First-principles data

We ran LAK on r2SCAN geometries on a Zn atom (bonded to 5 O; to 4 O without the defect; 3.18 Å from the defect) at interstitial H (charge +1; as a hydroxyl; nearest metals Zn at 2.2 Å, In at 2.6 Å, Ga at 2.7 Å, In at 2.8 Å and Ga at 2.9 Å) in amorphous InGaZnO4 (remark: such values missed their lab check; a learned potential made the glass) and found that its electric quadrupole interaction constant C_Q(⁶⁷Zn) is -29.5 MHz.
When initially bare Ge(100), with buckled dimers (p(2×2)), after adsorbing 9.4 H per nm² (1.28 nm² cell) is calculated with RPBE//r2SCAN+rVV10 (remark: a rebuilt layer, which a real surface needn't reach; r2SCAN+rVV10 missed its lab check on level shifts), the vacuum level shift relative to the unmodified surface, referenced to the electrostatic potential deep in the slab is -0.07 eV.
We ran rev-vdW-DF2 on cyclo[C(C(CH2)(CH3))CHCHC(CH3)(O)CHCH]* + O* → cyclo[C(C(CH)(CH3))CHCHC(CH3)(O)CHCH]* + OH* on Ru(10-11) (remark: not checked against measurements) and found that its reaction energy with each species adsorbed separately is 0.48 eV.
When interstitial Si in alpha-Ga2O3 in R-3c is calculated with DD-RSH-CAM (remark: a lower state may be missing; the host's gap may be too wide; this method missed its lab check), the ε(+4/+2) − Ev is 4.95 eV, the Ec − ε(+4/+2) is 0.95 eV, the ε(+2/0) − Ev is 5.73 eV and the Ec − ε(+2/0) is 0.17 eV.
We ran r2SCAN-D4//ωB97X-D3(BJ) on the gas-phase dissociative electron attachment e⁻ + BCl2(NEt2) → BCl(NEt2)⁻ + Cl (remark: not checked against measurements) and found that its thermochemical onset at 0 K is 4.66 eV.
We ran ωB97X-D3(BJ) on gaseous CF2=CH⁻ (singlet, anion of: 2,2-difluorovinyl radical) and found that its energy of zero-point vibrations is 0.612 eV, its lowest harmonic vibrational frequency is 480 1/cm and its ω_max (harmonic) is 3058 1/cm.
When the reaction O-H* + Ru(EtCp)2 → O-Ru(EtCp)* + EtCpH (Ru(EtCp)2 = bis(ethylcyclopentadienyl)ruthenium) at a full inhibitor layer of ethanol (bound by EtOH + OH* → C2H5O* + H2O; 5.4 per nm²) on a-Al2O3 with an OH site density of 7.2 sites/nm² (at a gas pressure of 10 Pa, in a 1.11 nm² simulation cell) is calculated with transition-state theory on rev-vdW-DF2//r2SCAN+rVV10 (remark: not checked against measurements; a higher saddle may lie on the way; from a constrained structure, not a true saddle; one patch of a glass that a learned potential made; the slab has a lower form; with estimated vibrations), the activation energy for reaction out of the adsorbed state from the Arrhenius equation at 250 °C is 4.49 eV, the log k (base 10, k in s⁻¹) for the surface reaction from the adsorbed state at 250 °C is -31.4 and the log10 of the reactive sticking coefficient at 250 °C is -44.3.
When the reaction SiH4* → SiH3* + H* on Si-terminated C49-TiSi2(021) (axes a < c < b) is calculated with rev-vdW-DF2 (remark: this method missed its lab check), the activation energy (Ea) relative to the adsorbed reactant state is 0.08 eV and the energy of the activated complex relative to the reactant in the gas phase is -0.14 eV.